Within DFT (r2SCAN), lanthanum monogermanide(150) surface [#63] is found to have a work function of 2.78 eV.
double perovskite Ba2YSbO6 [Fm-3m] was studied in G0W0@r2SCAN, where its computed excess of the least direct gap over the band gap by G0W0, before the exciton equals 0.00 eV.
Within DFT (r2SCAN), BiGaO₄(021) surface [#65] is found to have a surface energy of 0.91 J/m2.
PbUO₂(SeO₃)₂(110) surface [#26] was studied in DFT (r2SCAN), where its surface energy equals 0.23 J/m2.
CuGeAsSe [#160] was studied in HSEsol, where its density equals 5.68 g/cm³ and its energy above competing phases equals -11 meV/atom.
Ti₂Si(110) surface [#140] was studied in DFT (r2SCAN), where its surface energy equals 2.67 J/m2.
Sr₂Cu₂CoO₂S₂(001) surface [#139] was studied in DFT (r2SCAN), where its surface energy equals 0.85 J/m2.
Within GW (G0W0@HSE06), ordered CdTe₀.₂₅Se₀.₇₅ [#25] is found to have a computed band gap of 1.68 eV.
Within DFT (r2SCAN), antiperovskite Ni₃CdN is found to have a shear modulus of 74 GPa and a Young's modulus of 198 GPa.
Ba₂GdCu₃O₆ [#123] was studied in r2SCAN+U, where its volume equals 14.8 Å³/atom.
Hf₃V₂Ge₃ [#193] was studied in r2SCAN with spin-orbit coupling in second variation, where its orbital moment of the most magnetic atom in r2SCAN equals -0.038 μB.
Within PBEsol+DMFT at 600 K with a fixed double counting, Pr4CoSn8 [Pmm2] (remark: 4f levels left out) is found to have a magnetic ions' share of the states at the poorer edge of the gap by DMFT, taken as 0 if there is no gap or a wide band sets it of 0.00 %.
ScMgIn [#194] was studied in DFT (r2SCAN), where its bulk modulus equals 62 GPa.
Mn3Fe [Pmmm] was studied in DFT (r2SCAN), where its volume equals 13.2 Å³/atom.
In₂SiTe [#122] was studied in r2SCAN+rVV10, where its magnetic moment equals 0.00 μB/atom.
Within r2SCAN+rVV10, ordered ZrSe₁.₅S₁.₅ [#6] is found to have a computed band gap of 0.80 eV.
Within r2SCAN+rVV10, CsCl-type CaCd is found to have a density of 4.64 g/cm³, an energy above competing phases of -40 meV/atom, a cohesive energy of 2.14 eV/atom and a states at Fermi level of 0.58 per eV per atom.
Within DFT (r2SCAN), MgTeO₄ [#13] is found to have a formation energy of -1.77 eV/atom.
γ-iron orthosilicate was studied in hybrid DFT (HSE06), where its computed band gap equals 3.10 eV.
Within r2SCAN+rVV10, zirconium trisulfide [#11] is found to have a bulk modulus of 43 GPa.
Within r2SCAN+rVV10, BaSr4O5 [R-3m] is found to have a bulk modulus of 92 GPa.
Within DFT (r2SCAN), Th2BeB10 [Pbam] is found to have a formation energy of -0.59 eV/atom.
The (011) surface of TiV2C2 [Immm] was studied in DFT (r2SCAN), where its work function equals 3.44 eV.
Within the RPA on formation and cohesion (on r2SCAN's orbitals), Sc5AsSe4 [Immm] is found to have a cohesive energy by the RPA of 4.92 eV per atom.
Within r2SCAN+rVV10, CdGa₄Sb₄Se [#31] is found to have a bulk modulus of 55 GPa.
CuC₆N₂H₁₆Br₄ [#2] was studied in r2SCAN+rVV10, where its shear modulus equals 5 GPa and its Young's modulus equals 12 GPa.
Within DFT (r2SCAN), Mn₃FeAl₄(103) surface [#123] is found to have a surface energy of 1.71 J/m2.
C4H6O3N2 [P212121] was studied in evGW0, where its computed band gap equals 7.35 eV.
Within DFT (r2SCAN), La2Hf2O7 [Ama2] is found to have a volume of 14.1 Å³/atom.
InV3O9 [C2/c] was studied in r2SCAN+U, where its magnetic moment equals 0.00 μB/atom.
Within DFT (r2SCAN), ordered Mg₀.₅Hg₀.₅Te [#160] is found to have a density of 5.76 g/cm³, an energy above competing phases of 11 meV/atom and a cohesive energy of 2.30 eV/atom.
Within DFT (r2SCAN), Ga₂GeTe(110) surface [#122] is found to have an ionization potential of 4.81 eV.